Simulation summary

Q: What does G0W0@ωB97X-D3(BJ)//ωB97X-D3(BJ) give for gaseous Ta(vinyl)F4 (name: tetrafluoro(vinyl)tantalum) (remark: not checked against measurements)?
A: The binding energy of occupied level 1 (counted from the highest, with levels of like energy grouped) is 11.3 eV, the binding energy of occupied level 2 (counted from the highest, with levels of like energy grouped) is 11.8 eV, the binding energy of occupied level 3 (counted from the highest, with levels of like energy grouped) is 14.5 eV, the binding energy of occupied level 4 (counted from the highest, with levels of like energy grouped) is 14.8 eV, the binding energy of occupied level 5 (counted from the highest, with levels of like energy grouped) is 15.2 eV and the binding energy of occupied level 6 (counted from the highest, with levels of like energy grouped) is 15.6 eV.

Q: What does HSE06 give for an In atom occupying a Hf lattice site adjacent to a Sn atom occupying a Hf lattice site in monoclinic HfO2 (charge 0, spin 1/2, about C1 symmetry, nucleus: O with 2 Hf at 2.14 to 2.22 Å and 1 In at 2.22 Å, with the most spin) (remark: a lower, rearranged state exists)?
A: The net p spin on the atom (in its PAW sphere) is 0.668 electrons.

Q: What does PBEsol on r2SCAN+rVV10 geometries give for a shorted capacitor of polar (Pca21) Hf0.5Zr0.5O2 (001) between Mo(110) electrodes (8 cation planes thick, ordered alloy, bcc Mo strained to fit the film, abrupt single-domain model, polarization counted from cubic fluorite, with 1/2 O removed and 1/2 N added for each outermost cation at its top interface, at the bottom electrode) (remark: the same calculation in r2SCAN+rVV10 missed its lab check; includes any change in the interface's bonding)?
A: The change in the electron barrier on polarization switching (pointing away from the electrode minus toward it) is 0.03 eV.

Q: What does RPBE//rev-vdW-DF2 give for the reaction SiH4* → SiH3* + H* on Si-terminated PtSi(011) (axes b < a < c) precovered with 6.3 Cl per nm² (1.58 nm² cell) (remark: the surface itself rearranges; it binds differently on the clean surface)?
A: The energy of the transition state less that on the clean surface, both relative to the gas is 0.43 eV.